Formula; System; Functional; Remark; Result
4H-SiC(11-20), clean before adsorbing 29.8 H nm⁻²; reaction 1/2 H2(g) → H(surface), 1.07 nm² cell; rev-vdW-DF2//r²SCAN+rVV10; "r2SCAN+rVV10 missed its lab check on metals; a rebuilt layer, which a real surface needn't reach"; "integral reaction energy at this coverage, averaged from zero coverage -0.60 eV; coverage-averaged reaction energy, 22.4 nm⁻² → this coverage -0.09 eV"
bare hexagonal La2O3(0001); ordered monolayer of the thiol C12H26S (R-SH → RS* + H*, R = dodecyl, H* on a surface anion), 3.74 molecules per nm², 2 per cell; optB88-vdW on rev-vdW-DF2 geometries; "this kind of calculation missed its lab check; such changes were mostly too negative; includes a rearrangement of the surface"; surface-dipole contribution to the work function change on coating (vacuum-level step, no band bending) -0.44 eV